Calculated properties

Formula; Space group; System; Theory; Calculated band gap [eV]
ordered ZnSe0.25S0.75; P3m1, No. 156; -; r²SCAN+rVV10; 2.2
HgZn4SeS4; I-4, No. 82; -; r²SCAN+rVV10; 1.7
Sr3TeS2; C2/m, No. 12; -; hybrid DFT (HSE06); 2.5
LiSrAl2N3; P63/mmc; -; DD-RSH-CAM with spin-orbit coupling; 1.7
Ag4PbBi2CdCr16O56; I4; -; hybrid DFT (HSE06); 1.7
Cs3Al11O18; P-3m1, No. 164; -; hybrid DFT (HSE06); 5.5
LaTa3W3MoS14; P-6, No. 174; -; hybrid DFT (HSE06); 1.6
Ba3PoS2; P6_3/mmc, No. 194; -; hybrid DFT (HSE06); 1.8
Sr2BiInO6; P21/c; -; DFT (r2SCAN); 1.5
BaCu2TiS4; P222_1, No. 17; -; hybrid DFT (HSE06); 2.2
TlGaO3; Pnma, No. 62; -; hybrid DFT (HSE06); 1.7
In6WO12; R-3; -; hybrid DFT (HSE06); 3.7
Cs2Sc6Ge6N3; P-3, No. 147; no spin; DFT (r2SCAN); 0.0
NaCu3Hf2O6; C2/m, No. 12; -; hybrid DFT (HSE06); 3.7
SrCu2SiSe4; P3_121, No. 152; -; hybrid DFT (HSE06); 2.5
TaW2Pt; P4/nmm, No. 129; -; DFT (r2SCAN); 0.0
CuInZrSe2S; P-3m1; -; hybrid DFT (HSE06); 0.0
Ra2InTaO6; Fm-3m; -; DFT (r2SCAN); 4.6
Gd4Pt2N; Fd-3m; -; DFT (r2SCAN); 0.0
Ti6SiS14; R-3, No. 148; -; HSE06+D3; 0.7
CdZnZr2N4; P3m1; -; hybrid DFT (HSE06); 2.9
Ca2Y2Se5; P-3m1, No. 164; -; DD-r²SCANH with spin-orbit coupling; 3.0
Mn2Os3Si; Immm, No. 71; -; DFT (r2SCAN); 0.0
Cs3AlO3; C2/m; -; GW (G₀W₀@r²SCAN); 5.1